According to r2SCAN, Yb2S3 (Pnma) has an average Bader volume of Yb of 14.3 Å3 and an average Bader volume of S of 25.4 Å3.

At the r2SCAN level, Ca2Rh5ZnSi2 (P4/mbm) shows an average Bader volume of Ca of 11.9 Å3, an average Bader volume of Rh of 20.0 Å3, an average Bader volume of Zn of 13.2 Å3 and an average Bader volume of Si of 10.2 Å3.

At the r2SCAN+rVV10 level, Sn2La6TeSe3 (C2/m) shows an average Bader volume of La of 24.4 Å3, an average Bader volume of Sn of 43.1 Å3, an average Bader volume of Te of 41.8 Å3 and an average Bader volume of Se of 34.9 Å3.

At the r2SCAN+rVV10 level, ULa3Cs3S8 (R-3m) shows an average Bader volume of Cs of 38.1 Å3, an average Bader volume of La of 21.7 Å3, an average Bader volume of U of 20.0 Å3 and an average Bader volume of S of 35.0 Å3.

According to r2SCAN+rVV10, ZrP2S6 (Fdd2) has an average Bader volume of Zr of 12.6 Å3, an average Bader volume of P of 10.8 Å3 and an average Bader volume of S of 33.3 Å3.

According to r2SCAN+rVV10, Y4GeSbTe2 (P2/m) has an average Bader volume of Y of 16.8 Å3, an average Bader volume of Ge of 36.5 Å3, an average Bader volume of Sb of 40.7 Å3 and an average Bader volume of Te of 41.4 Å3.

According to r2SCAN+rVV10, C18H24K2O8S2 (P-1) has an average Bader volume of K of 19.4 Å3, an average Bader volume of H of 5.9 Å3, an average Bader volume of C of 9.9 Å3, an average Bader volume of O of 18.2 Å3 and an average Bader volume of S of 5.1 Å3.

According to r2SCAN, Ag2Yb (I4/mmm) has an average Bader volume of Yb of 16.6 Å3 and an average Bader volume of Ag of 23.6 Å3.

At the r2SCAN level, K4O2F6 (P-1) shows an average Bader volume of K of 19.6 Å3, an average Bader volume of O of 10.9 Å3 and an average Bader volume of F of 18.0 Å3.

According to r2SCAN+rVV10, GaAlBi2 (R3m) has an average Bader volume of Ga of 23.0 Å3, an average Bader volume of Al of 13.2 Å3 and an average Bader volume of Bi of 45.3 Å3.

At the r2SCAN level, Cs3BiF7 (Cm) shows an average Bader volume of Cs of 36.8 Å3, an average Bader volume of Bi of 14.2 Å3 and an average Bader volume of F of 17.2 Å3.

At the r2SCAN+rVV10 level, TlCa3I8 (R-3m) shows an average Bader volume of Tl of 26.5 Å3, an average Bader volume of Ca of 14.5 Å3 and an average Bader volume of I of 51.2 Å3.

At the r2SCAN+rVV10 level, TiCu2Na2Te4 (C2/m) shows an average Bader volume of Na of 10.1 Å3, an average Bader volume of Cu of 14.6 Å3, an average Bader volume of Ti of 11.4 Å3 and an average Bader volume of Te of 39.3 Å3.

At the r2SCAN+rVV10 level, HgTl3Na3Cl8 (R-3m) shows an average Bader volume of Na of 9.2 Å3, an average Bader volume of Tl of 31.2 Å3, an average Bader volume of Hg of 19.9 Å3 and an average Bader volume of Cl of 32.4 Å3.

According to r2SCAN, SnPd3Ba (Imma) has an average Bader volume of Ba of 27.7 Å3, an average Bader volume of Pd of 23.1 Å3 and an average Bader volume of Sn of 23.2 Å3.

According to r2SCAN, GaInAu2Ca (P4/nmm) has an average Bader volume of Ca of 15.4 Å3, an average Bader volume of Au of 28.0 Å3, an average Bader volume of In of 22.4 Å3 and an average Bader volume of Ga of 16.9 Å3.

At the r2SCAN+rVV10 level, MgInCl3 (Pnma) shows an average Bader volume of Mg of 5.5 Å3, an average Bader volume of In of 27.6 Å3 and an average Bader volume of Cl of 29.4 Å3.

According to r2SCAN+rVV10, C10H14B2Cl4N2O4Pt (P-1) has an average Bader volume of Cl of 28.8 Å3.

At the r2SCAN+rVV10 level, NbFeTe4 (Pmn2_1) shows an average Bader volume of Fe of 12.3 Å3, an average Bader volume of Nb of 14.9 Å3 and an average Bader volume of Te of 31.6 Å3.

According to r2SCAN+U, Cs2NiPuO6 (P-3m1) has an average Bader volume of Cs of 36.0 Å3, an average Bader volume of Ni of 9.1 Å3, an average Bader volume of Pu of 12.8 Å3 and an average Bader volume of O of 16.6 Å3.

At the r2SCAN level, PdNi3TiZr2As4 (Pm) shows an average Bader volume of Zr of 13.7 Å3, an average Bader volume of Ti of 10.7 Å3, an average Bader volume of Ni of 13.1 Å3, an average Bader volume of Pd of 17.2 Å3 and an average Bader volume of As of 20.7 Å3.

At the r2SCAN level, RhBa5 (Pmma) shows an average Bader volume of Ba of 52.3 Å3 and an average Bader volume of Rh of 43.8 Å3.

At the r2SCAN level, GaPd2Y6 (Immm) shows an average Bader volume of Y of 21.9 Å3, an average Bader volume of Pd of 32.1 Å3 and an average Bader volume of Ga of 40.5 Å3.

At the r2SCAN level, La2MgZr (P4/mmm) shows an average Bader volume of La of 30.6 Å3, an average Bader volume of Mg of 27.3 Å3 and an average Bader volume of Zr of 31.3 Å3.

At the r2SCAN+U level, Nb2CoRa3O9 (P-3m1) shows an average Bader volume of Ra of 23.8 Å3, an average Bader volume of Co of 9.6 Å3, an average Bader volume of Nb of 9.1 Å3 and an average Bader volume of O of 12.8 Å3.

According to r2SCAN, Li4PbCrO6 (C2) has an average Bader volume of Li of 3.1 Å3, an average Bader volume of Pb of 13.5 Å3, an average Bader volume of Cr of 6.8 Å3 and an average Bader volume of O of 14.2 Å3.

At the r2SCAN level, ZnIrMnTi (F-43m) shows an average Bader volume of Ti of 9.7 Å3, an average Bader volume of Mn of 12.5 Å3, an average Bader volume of Ir of 23.0 Å3 and an average Bader volume of Zn of 12.3 Å3.

According to r2SCAN+rVV10, Bi2EuCaRb2 (P-4m2) has an average Bader volume of Rb of 35.5 Å3, an average Bader volume of Ca of 17.8 Å3, an average Bader volume of Eu of 26.2 Å3 and an average Bader volume of Bi of 72.1 Å3.

At the r2SCAN level, KZn3C4O12 (R32) shows an average Bader volume of K of 16.1 Å3, an average Bader volume of Zn of 8.8 Å3, an average Bader volume of C of 3.0 Å3 and an average Bader volume of O of 13.3 Å3.

According to r2SCAN, AlZnHf (P-6m2) has an average Bader volume of Hf of 16.1 Å3, an average Bader volume of Zn of 20.5 Å3 and an average Bader volume of Al of 14.1 Å3.

According to r2SCAN, Na3Eu2(BO3)3 (Amm2) has an average Bader volume of Na of 8.6 Å3, an average Bader volume of Eu of 14.4 Å3, an average Bader volume of B of 1.6 Å3 and an average Bader volume of O of 15.2 Å3.

According to r2SCAN, YKHP3O10 (P-1) has an average Bader volume of K of 20.7 Å3, an average Bader volume of Y of 12.0 Å3, an average Bader volume of H of 1.3 Å3, an average Bader volume of P of 2.8 Å3 and an average Bader volume of O of 16.0 Å3.